Calculated properties

Formula, Symmetry, Functional, Phonon contribution to the Helmholtz free energy (T = 50 K) [meV/atom], Phonon contribution to the Helmholtz free energy (T = 100 K) [meV/atom], Phonon contribution to the Helmholtz free energy (T = 200 K) [meV/atom], Phonon contribution to the Helmholtz free energy (T = 298 K) [meV/atom], Phonon contribution to the Helmholtz free energy (T = 600 K) [meV/atom], Phonon contribution to the Helmholtz free energy (T = 1000 K) [meV/atom]
monoclinic BiMn₃(BO₃)₄, #5, r2SCAN+U, 97, 95, 88, 75, 5, -139
monoclinic NiTi₄S₈, #12, r2SCAN, 44, 42, 30, 8, -99, -300